{"formula": "Fe2Ni", "sg": "#164", "case": "-3% (11-20) biaxial strain", "xc": "DFT-r2SCAN", "mean density of states in a window of roughly ±0.2 eV centred on E_F [states/eV per atom]": 0.800, "Fermi-surface average of v_F [10⁵ m/s]": 3.591, "spin polarization P close to the Fermi level [%]": -68.98, "maximum spin magnetic moment on a single atom [μ_B]": 2.655}